- C15 MgCu₂(111)/tetragonal Ca₃BN₃(110): r2SCAN+rVV10 (remark: this method failed a lab check: work of separation) work of separation 1.60 J/m²
- P-43m Cu3VS4(110) on R-3c TeO3(01-12): r2SCAN+rVV10 work of separation 1.34 J/m², shortest distance across 1.62 Å, interface dipole -3.69 eV